the surface reaction CH$_3$OH(ads) → CH$_3$(ads) + OH(ads) on CH$_2$CHCH$_2$-covered Ir(111) (2.9 CH$_2$CHCH$_2$ per nm²) (1.03 nm² cell) was studied in rev-vdW-DF2 (remark: the program warned about an electronic state; a lower path, on which other bonds change too, may exist), where its C-O distance in the transition state (breaking bond) equals 2.29 Å, its magnitude of the transition state's imaginary frequency (rigid slab) equals 377 cm-1, its net Bader charge on the adsorbate in the transition state equals -0.31 e and its zero-point correction to the forward barrier equals -0.14 eV.